Simulation summary

DD-r2SCAN predicts that a substitutional Rh impurity at the Si site in beta-silicon nitride in P63/m, #176 (μ_tot(q = -2) = 3 μB, μ_tot(q = -3) = 2 μB, q = -3 in a metastable atomic configuration) (remark: one charge is never the lowest (negative U); such values missed their lab check) has a vertical emission energy if radiative (electron capture at charge -2) of 0.62 eV, a vertical photoionization energy (electron release from charge -3) of 2.12 eV, a vertical emission energy if radiative (hole capture at charge -3) of 4.84 eV and a vertical photoionization energy (hole release from charge -2) of 6.33 eV.
HSE06 gives Mo on Hf's site in monoclinic HfO2 in P21/c (net spin 0 μB at charge +2 and 1 μB at charge +1) (remark: the host also self-traps holes; such energies were too low in their lab check) a vertical emission energy if radiative (hole capture at charge +1) of 1.03 eV and a vertical photoionization energy (hole release from charge +2) of 2.90 eV.
DD-r2SCAN gives interstitial Ti in diamond cubic Si in Fd-3m (net spin 3 μB at charge +1 and 2 μB at charge 0) (remark: this level is far from its measurements; such values missed their lab check) a vertical emission energy if radiative (electron capture at charge +1) of 0.10 eV, a vertical photoionization energy (electron release from charge 0) of 0.19 eV, a vertical emission energy if radiative (hole capture at charge 0) of 0.96 eV and a vertical photoionization energy (hole release from charge +1) of 1.04 eV.
HISS predicts that a substitutional Fe impurity at the Ga site in InGaZnO4 (IGZO) in P2/m, #10 (ordered cations, spin moment of 4 μB in the +1 charge state and 5 μB in the 0 charge state) (remark: such values missed their lab check) has a vertical emission energy if radiative (electron capture at charge +1) of 2.00 eV and a vertical photoionization energy (hole release from charge +1) of 2.04 eV.